Simulation summary

Formula & Symmetry & System & Method & Result \\
\hline
AlAsS3 & Cmc2_1 & - & hybrid DFT (HSE06) & calculated direct gap Eg^dir 2.49 eV; calculated energy gap including spin-orbit interaction 2.14 eV \\
Bi8W7Se6S20 & P3 & - & r²SCAN+rVV10 & volume 24 A^3/atom \\
BaBeFO4P & P2_1/c & - & hybrid DFT (HSE06) & calculated direct gap Eg^dir 7.79 eV \\
Be3N3V & P-6m2 & neutral v_N, nitrogen-rich environment & DFT (r2SCAN) & formation enthalpy 3.5 eV \\